Simulation summary

MoTc (Pm-3m) by r2SCAN → ρ 10.73 g/cm³, E_compound − E_competing phases 69 meV per atom, atomization energy per atom 5.88 eV per atom, N(EF) 1.12 per eV per atom